DFT results

[AM05] rhombohedral AgScS₂ in R3m, no. 160, Sb-on-S substitution (Sb(S)) (6-fold site), 1 out of 14 (remark: doubtful: the moment doesn't fit the electron count, so bands are partly filled on this k-mesh): total spin moment per cell = 0.844 μB, highest spin moment of any atom = 0.275 μB